r2SCAN+rVV10 run on OH-terminated amorphous HfO2 (6.7 OH nm⁻²), inhibitor layer of pyrrole (bound by pyrrole + OH* → C4H4N* + H2O), surface cell area 1.19 nm², 0.8 molecules nm⁻² (remark: one patch of a glass that a learned potential made) finished: average N-Hf bond length to the surface = 2.19 Å, average total Bader charge of the largest chemisorbed fragment of a molecule = -0.69 e, change in cell dipole moment relative to the uninhibited surface, positive with the positive end outward = -0.16 e Å